According to GGA-PBEsol, AlTa2(101) (I4/mcm) (slab thickness = 9.9 Å) has a work function φ of 4.26 eV.

At the GGA-PBEsol level, the (101) surface of Zr4NiAg (P4/mcc) (8.2 Å film) shows a work function φ of 3.63 eV.

According to WC, phosphorus incorporated on the aluminum sublattice in 3R-AlAgO2 (1 out of 7) (remark: doubtful: it includes the strain energy of another functional's geometry) has a substitutional energy of 4.90 eV.

According to r²SCAN, VCoO4(100) (Cmcm) (slab thickness = 8.1 Å) has a mean nearest-neighbor separation of 1.735 Å, an extent of the slab's atomic coordinates along the surface normal of 7.826 Å and a shortest interatomic distance of 1.657 Å.

According to LDA, Al2Ga4Ca3 (C2/m) has a calculated band-gap energy of 0.00 eV.

According to rVV10, indium incorporated on the tin sublattice in ordered Sn0.25Ge0.75Se0.25Te0.75 (Pm) (1 out of 4) has a calculated highest occupied to lowest unoccupied eigenvalue gap of 0.000 eV.

According to mBEEF, a neutral missing platinum atom (site 2 of 3) in AlPt5 (P4/mmm) (calculated in a cell of 54 atoms) has an electronic DOS in a window of about ±0.4 eV centered on the Fermi energy of 0.950 states/eV per atom.

According to HSE06, RuCs2F2Br4 (I4/mmm) has a largest local magnetic moment (spin contribution) of 1.704 μB.

According to r²SCAN, SnPt9Zr2 (P4/mmm) has an a-axis length of 4.021 Å and a cell parameter along the c axis of 12.09 Å.

According to HSE06, LuPo(110) (Fm-3m) (slab thickness = 13.0 Å) has an electronic DOS in a window of about ±0.2 eV centered on the Fermi energy of 0.620 states/eV per atom.

According to HSE06, GaKPo2(101) (I4/mcm) (slab thickness = 5.5 Å) has an ionization energy of 4.66 eV.

At the TM level, a (100) film of NbIr2Cu (about 8 Å thick ({110} on the underlying tetragonal axes), with Pd for the outermost Cu) (remark: doubtful) shows an electronic DOS in a window of about ±0.2 eV centered on the Fermi energy of 0.726 states/eV per atom.